DFT results

ZrO₂ (space group P4₂/nmc), nickel incorporated on the zirconium sublattice (NiZr), dopant-favourable growth limit, (Δμ_Ni, Δμ_Zr) = (-1.31, -8.96) eV with respect to the elements / r²SCAN with HSE06 band edges (remark: not checked against measurements) / energy of formation for net charge +5 with the electron chemical potential at the VBM: -4.28 eV / energy of formation for net charge +4 with the electron chemical potential at the VBM: -3.35 eV / energy of formation for net charge +3 with the electron chemical potential at the VBM: -1.59 eV / energy of formation for net charge +2 with the electron chemical potential at the VBM: -0.14 eV / energy of formation for net charge +1 with the electron chemical potential at the VBM: 1.72 eV / energy of formation for net charge 0 with the electron chemical potential at the VBM: 2.90 eV
ordered Ge₀.₂₅Si₀.₇₅ (space group P4̄m2), cadmium incorporated on the silicon sublattice (CdSi), ordered alloy, Wyckoff 2g, site coordination 2 Si + 2 Ge, d_avg = 2.38 Å, optimal growth for incorporation on this site, Δμ(Cd) = 0 eV and Δμ(Si) = 0 eV vs. the pure elements / r²SCAN with HSE06 band edges (remark: not checked against measurements) / energy of formation for net charge -1 with the electron chemical potential at the VBM: 2.76 eV / energy of formation for net charge -2 with the electron chemical potential at the VBM: 3.58 eV / defect formation energy at mid-gap: 2.30 eV
BN (space group F4̄3m), chromium interstitial (Crᵢ), μ_i = μ_i(pure element) for every species / HSE06 hybrid DFT (remark: a lower state may be missing; a hybrid suits this metal reservoir poorly; not checked against measurements) / energy of formation for net charge -2 with the electron chemical potential at the VBM: 24.80 eV
ordered Sc₀.₁₂₅Al₀.₈₇₅N (space group Cm), arsenic interstitial (Asᵢ), ordered alloy, at the chemical-potential limit that minimizes the defect formation energy, μ_As = 0 eV referenced to the element / r²SCAN with HSE06 band edges (remark: a lower state may be missing; not checked against measurements) / energy of formation for net charge +2 with the electron chemical potential at the VBM: 3.25 eV / energy of formation for net charge +1 with the electron chemical potential at the VBM: 4.83 eV / energy of formation for net charge 0 with the electron chemical potential at the VBM: 7.20 eV / energy of formation for net charge -1 with the electron chemical potential at the VBM: 10.84 eV / defect formation energy at mid-gap: 7.20 eV
4H-SiC, titanium incorporated on the carbon sublattice (TiC), site 2b, first shell 4 × Si at 1.88 Å on average, in the dopant's best-case growth limit, with Ti at -1.56 eV and C at -0.54 eV versus their elemental reference phases / r²SCAN with HSE06 band edges (remark: not converged with the cell's size; the defect may not keep this charge in a larger cell; an unsure finite-size correction; not checked against measurements) / energy of formation for net charge +4 with the electron chemical potential at the VBM: 4.47 eV
sapphire (Al₂O₃), potassium incorporated on the aluminum sublattice (KAl), dopant-favourable growth limit, (Δμ_K, Δμ_Al) = (-2.77, -6.62) eV with respect to the elements / r²SCAN with HSE06 band edges + a polaron self-interaction correction (remark: not converged with the cell's size; not checked against measurements) / energy of formation for net charge -1 with the electron chemical potential at the VBM: 9.29 eV
ordered Hf₀.₅Zr₀.₅O₂ (space group P1̄), yttrium incorporated on the hafnium sublattice (YHf), ordered phase of the alloy, optimal growth conditions for incorporation, chemical potentials of -8.3 eV (Y) and -9.21 eV (Hf) relative to their elemental references / r²SCAN with HSE06 band edges + a polaron self-interaction correction (remark: not checked against measurements) / energy of formation for net charge 0 with the electron chemical potential at the VBM: 2.02 eV
cristobalite-like GeSe2 (space group I-42d), Cl on Se's site, in the growth that favours it most, with chemical potentials relative to the elements of -1.43 eV for Cl and -0.42 eV for Se / r²SCAN+rVV10 with HSE06 band edges (remark: not checked against measurements) / energy of formation for net charge +1 with the electron chemical potential at the VBM: -0.13 eV / energy of formation for net charge 0 with the electron chemical potential at the VBM: 1.12 eV / energy of formation for net charge -1 with the electron chemical potential at the VBM: 2.46 eV / defect formation energy at mid-gap: 1.05 eV
As₂Se₃ (space group C2/m), fluorine interstitial (Fᵢ), at the chemical-potential limit giving the lowest formation energy, Δμ(F) = -2.97 eV (elemental reference) / r²SCAN+rVV10 with HSE06 band edges (remark: a lower state may be missing; not checked against measurements) / energy of formation for net charge +1 with the electron chemical potential at the VBM: 0.87 eV / energy of formation for net charge 0 with the electron chemical potential at the VBM: 1.57 eV / energy of formation for net charge -1 with the electron chemical potential at the VBM: 1.65 eV / defect formation energy at mid-gap: 1.12 eV
zinc-blende AlP (space group F4̄3m), antimony incorporated on the phosphorus sublattice (SbP), μ_i = μ_i(pure element) for every species / HSE06 hybrid DFT (remark: not converged with the cell's size; not checked against measurements) / energy of formation for net charge +1 with the electron chemical potential at the VBM: 1.36 eV
rock-salt MgO, hydrogen incorporated on the oxygen sublattice (HO), dopant-favourable growth limit, (Δμ_H, Δμ_O) = (-0.71, -5.95) eV with respect to the elements / r²SCAN with HSE06 band edges (remark: not checked against measurements) / energy of formation for net charge +1 with the electron chemical potential at the VBM: -3.48 eV / energy of formation for net charge -1 with the electron chemical potential at the VBM: 9.82 eV / defect formation energy at mid-gap: -0.21 eV
alpha-Ga₂O₃ (space group R3̄c), boron incorporated on the gallium sublattice (BGa), dopant-favourable growth limit, (Δμ_B, Δμ_Ga) = (-1.53, -0.17) eV with respect to the elements / r²SCAN with HSE06 band edges (remark: not checked against measurements) / energy of formation for net charge +3 with the electron chemical potential at the VBM: -0.98 eV / energy of formation for net charge 0 with the electron chemical potential at the VBM: 1.75 eV / defect formation energy at mid-gap: 1.75 eV
zinc-blende CdS, silicon incorporated on the sulfur sublattice (SiS), dopant-favourable growth limit, (Δμ_Si, Δμ_S) = (0, -1.61) eV with respect to the elements / r²SCAN with HSE06 band edges (remark: an unsure finite-size correction; not checked against measurements) / energy of formation for net charge +4 with the electron chemical potential at the VBM: -0.99 eV
Pb2ZrTiO6 (space group R3m), Nb on Ti's site, in the growth that favours it most, with chemical potentials relative to the elements of -4.46 eV for Nb and -5.26 eV for Ti / r²SCAN with HSE06 band edges (remark: not checked against measurements) / energy of formation for net charge +1 with the electron chemical potential at the VBM: -2.32 eV / defect formation energy at mid-gap: -0.38 eV
3R-MoS₂, tungsten interstitial (Wᵢ), at the chemical-potential limit giving the lowest formation energy, Δμ(W) = 0 eV (elemental reference) / r²SCAN+rVV10 with HSE06 band edges (remark: a lower state may be missing; an unsure finite-size correction; not checked against measurements) / energy of formation for net charge +4 with the electron chemical potential at the VBM: 3.44 eV / energy of formation for net charge +3 with the electron chemical potential at the VBM: 2.70 eV
zinc-blende GeSi (space group F-43m), Co on Ge's site, in the growth that favours it most, with chemical potentials relative to the elements of -1.23 eV for Co and 0 eV for Ge / r²SCAN with HSE06 band edges (remark: not checked against measurements) / energy of formation for net charge +1 with the electron chemical potential at the VBM: 2.91 eV / energy of formation for net charge 0 with the electron chemical potential at the VBM: 2.97 eV / energy of formation for net charge -1 with the electron chemical potential at the VBM: 3.66 eV / energy of formation for net charge -2 with the electron chemical potential at the VBM: 4.60 eV / energy of formation for net charge -3 with the electron chemical potential at the VBM: 6.18 eV / defect formation energy at mid-gap: 2.97 eV
YAG (Y₃Al₅O₁₂), lanthanum incorporated on the aluminum sublattice (LaAl), site 16a, first shell 6 × O at 1.92 Å on average, in the dopant's best-case growth limit, with La at -7.91 eV and Al at -6.85 eV versus their elemental reference phases / r²SCAN with HSE06 band edges + a polaron self-interaction correction (remark: not converged with the cell's size; not checked against measurements) / energy of formation for net charge +1 with the electron chemical potential at the VBM: 2.11 eV
zinc-blende InAs (space group F-43m), interstitial Mg, in the growth that favours it most, with chemical potentials relative to the elements of -0.82 eV for Mg / r²SCAN+rVV10 with HSE06 band edges + a hydrogenic model with r²SCAN's band mass (remark: a lower state may be missing; not checked against measurements) / energy of formation for net charge +1 with the electron chemical potential at the VBM: 0.30 eV / energy of formation for net charge 0 with the electron chemical potential at the VBM: 0.73 eV
diamond cubic Si (space group Fd3̄m), platinum at a substitutional site (PtSi), dopant-favourable growth limit, (Δμ_Pt, Δμ_Si) = (-1.38, 0) eV with respect to the elements / r²SCAN with HSE06 band edges (remark: not checked against measurements) / energy of formation for net charge +2 with the electron chemical potential at the VBM: 1.27 eV / energy of formation for net charge +1 with the electron chemical potential at the VBM: 1.30 eV / energy of formation for net charge -1 with the electron chemical potential at the VBM: 2.73 eV / energy of formation for net charge -2 with the electron chemical potential at the VBM: 4.15 eV
ordered In₀.₁₂₅Al₀.₈₇₅N (space group Cm), carbon interstitial (Cᵢ), ordered alloy, chemical potentials referenced to the elemental phases / HSE06 hybrid DFT (remark: a lower state may be missing; not checked against measurements) / energy of formation for net charge -1 with the electron chemical potential at the VBM: 9.23 eV / energy of formation for net charge -2 with the electron chemical potential at the VBM: 13.24 eV
ferroelectric LiNbO₃, sulfur incorporated on the oxygen sublattice (SO), μ_i = μ_i(pure element) for every species / HSE06 hybrid DFT (remark: an unsure finite-size correction; not checked against measurements) / energy of formation for net charge +6 with the electron chemical potential at the VBM: -11.74 eV
ZnInGaO4 (space group R3m), interstitial Si, in the growth that favours it most, with chemical potentials relative to the elements of -3.15 eV for Si / r²SCAN with HSE06 band edges (remark: a lower state may be missing; not checked against measurements) / energy of formation for net charge +2 with the electron chemical potential at the VBM: -1.50 eV
bixbyite Y₂O₃, iridium incorporated on the yttrium sublattice (IrY), Wyckoff site 8a, coordination number 6 with O ligands, mean distance 2.28 Å, each chemical potential equal to the energy per atom of the pure element / HSE06 hybrid DFT (remark: a hybrid suits this metal reservoir poorly; not checked against measurements) / energy of formation for net charge -1 with the electron chemical potential at the VBM: 13.27 eV / energy of formation for net charge -2 with the electron chemical potential at the VBM: 17.98 eV
HfO2 (space group Pca21), W on Hf's site, with the pure elements as reservoirs / HSE06 hybrid DFT (remark: a hybrid suits this metal reservoir poorly; not checked against measurements) / energy of formation for net charge -3 with the electron chemical potential at the VBM: 21.42 eV / energy of formation for net charge -4 with the electron chemical potential at the VBM: 26.82 eV
wurtzite GaN (space group P6₃mc), ruthenium incorporated on the gallium sublattice (RuGa), dopant-favourable growth limit, (Δμ_Ru, Δμ_Ga) = (-0.79, -0.27) eV with respect to the elements / r²SCAN with HSE06 band edges + a polaron self-interaction correction (remark: not checked against measurements) / energy of formation for net charge 0 with the electron chemical potential at the VBM: 5.09 eV
α-SnO (space group P4/nmm), arsenic incorporated on the tin sublattice (AsSn), dopant-favourable growth limit, (Δμ_As, Δμ_Sn) = (-0.2, 0) eV with respect to the elements / r²SCAN+rVV10 with HSE06 band edges (remark: an unsure finite-size correction; not checked against measurements) / energy of formation for net charge +1 with the electron chemical potential at the VBM: 1.82 eV / defect formation energy at mid-gap: 1.96 eV
2H-WSe2 (space group P63/mmc), Sn on Se's site, in the growth that favours it most, with chemical potentials relative to the elements of -0.04 eV for Sn and -0.92 eV for Se / r²SCAN+rVV10 with HSE06 band edges (remark: not checked against measurements) / energy of formation for net charge +1 with the electron chemical potential at the VBM: 2.32 eV / energy of formation for net charge 0 with the electron chemical potential at the VBM: 2.43 eV / energy of formation for net charge -1 with the electron chemical potential at the VBM: 3.08 eV / energy of formation for net charge -2 with the electron chemical potential at the VBM: 4.16 eV / defect formation energy at mid-gap: 2.33 eV
tungstenite (WS₂) (space group P6₃/mmc), bismuth incorporated on the tungsten sublattice (BiW), dopant-favourable growth limit, (Δμ_Bi, Δμ_W) = (-1.13, -2.74) eV with respect to the elements / r²SCAN+rVV10 with HSE06 band edges (remark: not converged with the cell's size; a lower state may be missing; not checked against measurements) / energy of formation for net charge -1 with the electron chemical potential at the VBM: 5.18 eV / defect formation energy at mid-gap: 4.39 eV
zinc-blende AlAs (space group F-43m), Li on Al's site, in the growth that favours it most, with chemical potentials relative to the elements of -1.14 eV for Li and -1.23 eV for Al / r²SCAN with HSE06 band edges + a polaron self-interaction correction (remark: not checked against measurements) / energy of formation for net charge -1 with the electron chemical potential at the VBM: 2.55 eV
anatase TiO₂, nickel incorporated on the titanium sublattice (NiTi), dopant-favourable growth limit, (Δμ_Ni, Δμ_Ti) = (-1.38, -7.8) eV with respect to the elements / r²SCAN with HSE06 band edges (remark: not checked against measurements) / energy of formation for net charge +3 with the electron chemical potential at the VBM: -0.28 eV / energy of formation for net charge +2 with the electron chemical potential at the VBM: 0.27 eV / energy of formation for net charge +1 with the electron chemical potential at the VBM: 2.14 eV / energy of formation for net charge 0 with the electron chemical potential at the VBM: 2.12 eV / energy of formation for net charge -1 with the electron chemical potential at the VBM: 3.73 eV / energy of formation for net charge -2 with the electron chemical potential at the VBM: 5.66 eV
CuAu-ordered Ga₀.₅Al₀.₅As, magnesium incorporated on the gallium sublattice (MgGa), ordered phase of the alloy, optimal growth conditions for incorporation, chemical potentials of -1.28 eV (Mg) and -0.85 eV (Ga) relative to their elemental references / r²SCAN with HSE06 band edges (remark: not checked against measurements) / energy of formation for net charge -1 with the electron chemical potential at the VBM: 1.23 eV / defect formation energy at mid-gap: 0.31 eV
alpha-quartz SiO₂, nitrogen interstitial (Nᵢ), μ_i = μ_i(pure element) for every species / HSE06 hybrid DFT (remark: a lower state may be missing; not checked against measurements) / energy of formation for net charge -1 with the electron chemical potential at the VBM: 9.43 eV / energy of formation for net charge -3 with the electron chemical potential at the VBM: 22.00 eV